Simulation summary

formula & symmetry & system & method & remark & result \\
\hline
Zn$_{4}$S$_{3}$Se & Cm, No. 8 & Br dopant on a S site (BrS) (site 1 of 6), 1 of 12 replaced & DFT (r2SCAN) & - & lattice constant a 26.38 Å; lattice constant b 3.897 Å; lattice constant c 6.753 Å; mean distance from the doped site to its 4 nearest neighbours 2.672 Å; change in volume per atom 3.092 % \\
MnFe & P-6m2, No. 187 & (11-20) slab, 8.5-Å-thick slab & MEAM (force field) & - & surface energy 1.93 J/m² \\
Lu$_{4}$Se$_{3}$S & Pm-3m, No. 221 & - & DFT (PBEsol) & - & volume 20.7 Å³ per atom \\
MgZn$_{2}$S$_{3}$ & Imm2, No. 44 & (010) slab, 11.6-Å-thick slab & sX-LDA & doubtful: it includes the strain energy of another functional's geometry & surface energy 0.62 J/m² \\
Bi2CuO4 & I4/mmm & (100) surface, 9.8 Å film & hybrid DFT (HSE06) & - & density of states within about 0.2 eV of the Fermi level 0.114 states/eV per atom \\
CaCu$_{3}$S$_{3}$ & R-3, No. 148 & Sc dopant on a Ca site (ScCa), 1 of 8 replaced & r²SCAN+SOC & doubtful: it includes the strain energy of another functional's geometry & substitution energy -0.39 eV \\
Sr2PtNi3Ge4 & P-4m2 & - & DFT (r2SCAN) & - & lattice constant a 4.209 Å; lattice constant c 10.03 Å \\
RuIr$_{2}$Co & I4/mmm, No. 139 & - & DFT (r2SCAN) & - & density of states within about 0.2 eV of the Fermi level 1.055 states/eV per atom; mean Fermi velocity 4.491 10⁵ m/s; spin polarisation near the Fermi level -2.11 %; largest spin moment on one atom 1.690 μB \\
Ta2CuCo3Al3 & Amm2 & - & DFT (PBEsol) & - & density of states within about 0.4 eV of the Fermi level 0.659 states/eV per atom \\
nickel tungstate & P2$_{1}$/c, No. 14 & (010) slab, 4.7-Å-thick slab & vdW-DF-cx & - & largest spin moment on one atom 1.552 μB \\
Sc2TeSe & P63/mmc & I substituting for Te, 1 in 8 & OFR2 & doubtful: it includes the strain energy of another functional's geometry & substitution energy 1.00 eV \\
NbMo$_{5}$ & C2/m, No. 12 & Ta dopant on a Nb site (TaNb), 1 of 6 replaced & MACE-MPA-0 (machine-learned potential) & - & substitution energy -0.12 eV \\
SrCuGe & I4$_{1}$md, No. 109 & (110) slab, 12.1-Å-thick slab & optB88-vdW & - & density of states within about 0.2 eV of the Fermi level 0.618 states/eV per atom \\
CsCl-type RhIn & Pm-3m & Sn substituting for Rh, 1 in 16 & BEEF-vdW & - & density of states within about 0.4 eV of the Fermi level 0.523 states/eV per atom \\
Mn$_{3}$Ir$_{2}$Pt$_{10}$Ga & Pmm2, No. 25 & two widely spaced dopants & HSEsol & - & density of states within about 0.4 eV of the Fermi level 0.481 states/eV per atom; spin polarisation near the Fermi level 14.73 %; net spin moment of the cell 13.38 μB; largest spin moment on one atom 4.290 μB \\
PuOsB$_{2}$ & Pnma, No. 62 & W dopant on a Pu site (WPu), 1 of 8 replaced & hybrid DFT (HSE06) & - & density of states within about 0.4 eV of the Fermi level 0.258 states/eV per atom; spin polarisation near the Fermi level 8.08 %; net spin moment of the cell 30.13 μB; largest spin moment on one atom 4.341 μB \\